Calculated properties

compound & method & remark & result \\
\hline
gas-phase EI fragmentation pathway ZrBr$_4$ + e⁻ → ZrBr$_3$ + Br⁺ + 2e⁻ & CCSD(T)//ωB97X-D3(BJ) & not checked against measurements & thermochemical onset at 0 K 15.86 eV \\
the gas-phase reaction [Sc(vinyl)3]2 → 2 Sc(vinyl)3 & ωB97M-V//PBE0-D3(BJ) & not checked against measurements & ΔH_298K of dissociation 168.3 kJ/mol; Gibbs free energy of reaction at 298 K and 1 bar 102 kJ/mol; Gibbs free energy of reaction at 500 K and 1 bar 58 kJ/mol; Gibbs free energy of reaction at 700 K and 1 bar 17 kJ/mol \\